{"formula": "clean Co(0001)", "case": "reaction [C6H5N]H* + CoCp2 → [C6H5N]Co(C5H5)* + CpH (CoCp2 = bis(cyclopentadienyl)cobalt) at a full inhibitor layer of aniline (bound by aniline → C6H6N* + ½ H2; 2.0 per nm²), less one molecule per cell,, 1.47 nm² cell", "xc": "optB88-vdW//r²SCAN+rVV10", "remark": "not checked against measurements; a structure isn't fully relaxed; from a constrained structure, not a true saddle", "apparent activation energy relative to the separated reactants [eV]": 1.70, "activation energy E_a referenced to the adsorbed state [eV]": 2.88}
{"formula": "In substituting for one Si atom at a depth of 1.5 Å in Si-terminated IrSi(011)", "case": "axes b < a < c", "xc": "r²SCAN+rVV10 on rescaled rev-vdW-DF2 geometries", "remark": "the same calculation in rev-vdW-DF2 missed its lab check on pure metals; metastable, as the impurity lies lower away from the site", "ΔE for host + InH3(g) → host with In in place of one Si + 3/2 H2(g) + Si(s) [eV]": 0.22}